Task: estimate the DFT-HSE06 result for a substitutional Pb impurity at the Sn site in pirquitasite (silver zinc tin sulfide) (I4̄) (site fraction 1/4) (remark: doubtful).
Answer: computed width of the largest electronic gap close to EF 1.177 eV